Calculated properties

| Compound | Case | Method | Remark | Result |
|---|---|---|---|---|
| amorphous In-Zn-O with In:Zn = 1:1 | O atom (neighbours Zn at 2.05 Å (which has 5 O), In at 2.11 Å (4 O), In at 2.28 Å (6 O), In at 2.32 Å (4 O); 2.62 Å from the defect) at an O vacancy holding two H (charge 0; as two H on metals; the missing O was bonded to 4 In; nearest metals In at 2.1 Å, In at 2.2 Å, In at 2.2 Å, In at 2.3 Å and Zn at 3.5 Å) | LAK on r²SCAN geometries | such values missed their lab check; a learned potential made the glass | NQCC C_Q for ¹⁷O 2.16 MHz; electric field gradient asymmetry parameter 0.24 |
| amorphous Ga-Zn oxide (Ga:Zn = 1:2) | O atom (bonded to 2 Ga and 1 Zn; 2.92 Å from the defect) at an O vacancy holding two H (charge 0; as two H on metals; the missing O was bonded to 2 Ga and 1 Zn; nearest metals Ga at 1.8 Å, Zn at 2.0 Å, Zn at 2.5 Å, Zn at 2.6 Å and Zn at 3.5 Å) | LAK on r²SCAN geometries | such values missed their lab check; a learned potential made the glass; includes a lasting rearrangement of the glass | NQCC C_Q for ¹⁷O 4.93 MHz |
| amorphous In-Ga-Zn oxide (In:Ga:Zn = 1:1:4) | O atom (bonded to 1 Ga and 2 Zn at 1.86 to 1.98 Å), defect-free, quenched sample 1 | DFT (r2SCAN) | such values missed their lab check; a learned potential made the glass | NQCC C_Q for ¹⁷O 5.22 MHz; electric field gradient asymmetry parameter 0.50 |
| amorphous In-Ga-O with In:Ga = 2:1 | O atom (bonded to 3 In and 1 Ga; 3.58 Å from the defect) at interstitial H (charge -1; as a hydroxyl; nearest metals Ga at 2.4 Å, In at 2.6 Å, In at 2.6 Å, Ga at 2.8 Å and In at 2.9 Å) | DFT (r2SCAN) | such values missed their lab check; a learned potential made the glass; metals trap two of the electrons, and in HSE06 such forms are almost never as stable as charge +1 | NQCC C_Q for ¹⁷O -2.81 MHz; electric field gradient asymmetry parameter 0.82 |
| amorphous Ga2O3 | O atom (bonded to 3 Ga; 3.04 Å from the defect) at an O vacancy (charge 0; the missing O was bonded to 3 Ga; nearest metals Ga at 1.5 Å, Ga at 1.7 Å, Ga at 2.0 Å, Ga at 2.8 Å and Ga at 3.1 Å) | DFT (r2SCAN) | such values missed their lab check; a learned potential made the glass | NQCC C_Q for ¹⁷O 6.07 MHz; electric field gradient asymmetry parameter 0.16 |
| amorphous phase of In-Ga-Zn-O with 10:1:1 cation stoichiometry | O atom (bonded to 4 In at 2.16 to 2.27 Å), no defects, quench #1 | r²SCAN with semicore states | such values missed their lab check; a learned potential made the glass; the sign means little, as η is near 1 | NQCC C_Q for ¹⁷O -2.75 MHz |
| amorphous Ga-Zn-O with Ga:Zn = 1:5 | O atom (bonded to 1 Ga and 3 Zn; 3.52 Å from the defect) at interstitial H (charge +1; as a hydroxyl; nearest metals Zn at 2.6 Å, Zn at 2.7 Å, Zn at 2.8 Å, Zn at 3.0 Å and Zn at 3.0 Å) | DFT (r2SCAN) | such values missed their lab check; a learned potential made the glass; includes a lasting rearrangement of the glass | NQCC C_Q for ¹⁷O 2.01 MHz; electric field gradient asymmetry parameter 0.62 |
| amorphous InGaZnO4 of low density (5.53 g/cm³) | O atom (bonded to 1 Ga and 3 Zn at 1.89 to 2.31 Å), defect-free, quenched sample 2 | HSE06 on r²SCAN geometries | such values missed their lab check; a learned potential made the glass | NQCC C_Q for ¹⁷O 4.08 MHz |
| amorphous phase of In-Ga-Zn-O with 2:2:1 cation stoichiometry | O atom (of a hydroxyl; neighbours Zn at 2.00 Å (which has 4 O), In at 2.18 Å (6 O); H at 0.976 Å; 0.98 Å from the defect) at interstitial H (charge +1; as a hydroxyl; nearest metals Zn at 2.4 Å, Zn at 2.4 Å, In at 2.7 Å, In at 3.4 Å and Ga at 3.5 Å) | LAK on r²SCAN geometries | such values missed their lab check; a learned potential made the glass | NQCC C_Q for ¹⁷O 6.45 MHz; electric field gradient asymmetry parameter 0.87 |
| amorphous In-Zn oxide (In:Zn = 1:5) | O atom (bonded to 4 Zn; 2.79 Å from the defect) at an O vacancy (charge 0; the missing O was bonded to 1 In and 3 Zn; nearest metals Zn at 1.6 Å, Zn at 1.7 Å, In at 2.2 Å, Zn at 2.6 Å and Zn at 3.1 Å) | HSE06 on r²SCAN geometries | such values missed their lab check; a learned potential made the glass | NQCC C_Q for ¹⁷O 1.55 MHz |
| amorphous In-Ga-O with In:Ga = 1:1 | O atom (bonded to 1 In and 2 Ga at 1.84 to 2.32 Å), no defects, quench #3 | DFT (r2SCAN) | such values missed their lab check; a learned potential made the glass | NQCC C_Q for ¹⁷O 5.30 MHz; electric field gradient asymmetry parameter 0.13 |
| amorphous phase of In-Ga-Zn-O with 4:2:3 cation stoichiometry | O atom (bonded to 1 In, 1 Ga and 2 Zn; 3.00 Å from the defect) at an O vacancy (charge +2; the missing O was bonded to 1 In, 1 Ga and 1 Zn; nearest metals Zn at 2.0 Å, Ga at 2.5 Å, In at 2.5 Å, Zn at 3.2 Å and Ga at 3.6 Å) | LAK on r²SCAN geometries | such values missed their lab check; a learned potential made the glass | NQCC C_Q for ¹⁷O -2.12 MHz |
| amorphous phase of In-Ga-Zn-O with 1:1:2 cation stoichiometry | O atom (bonded to 2 In, 1 Ga and 1 Zn; 3.96 Å from the defect) at interstitial H (charge +1; as a hydroxyl; nearest metals Zn at 2.3 Å, Zn at 2.5 Å, Ga at 2.5 Å, In at 2.9 Å and Ga at 3.0 Å) | LAK on r²SCAN geometries | such values missed their lab check; a learned potential made the glass | NQCC C_Q for ¹⁷O 4.01 MHz |
| amorphous In-Zn-O with In:Zn = 1:3 | O atom (bonded to 3 In and 1 Zn at 1.96 to 2.62 Å), no defects, quench #2 | HSE06 on r²SCAN geometries | such values missed their lab check; a learned potential made the glass | NQCC C_Q for ¹⁷O 1.68 MHz |
| amorphous phase of In-Ga-Zn-O with 3:1:2 cation stoichiometry | O atom (bonded to 2 In and 2 Zn at 1.94 to 2.22 Å), no defects, quench #5 | LAK on r²SCAN geometries | such values missed their lab check; a learned potential made the glass | NQCC C_Q for ¹⁷O 3.17 MHz |
| amorphous phase of In-Ga-Zn-O with 5:1:3 cation stoichiometry | O atom (bonded to 3 In and 1 Zn at 2.01 to 2.32 Å), no defects, quench #2 | HSE06 on r²SCAN geometries | such values missed their lab check; a learned potential made the glass | NQCC C_Q for ¹⁷O -1.43 MHz |